We ran DFT (PBEsol) on GeI2Sr4Te (P2/m) (-3% uniaxial strain along [100]) and found that its volume is 36.6 Å³ per atom.

When BCaLiN2 (I-4m2) is calculated with DFT (r2SCAN), the volume is 16.2 Å³ per atom.

When OsPPd (F-43m) is calculated with hybrid DFT (HSE06), the volume is 14.2 Å³ per atom.

When Ba2ScSr (P4mm) is calculated with rev-vdW-DF2, the volume is 46.4 Å³ per atom.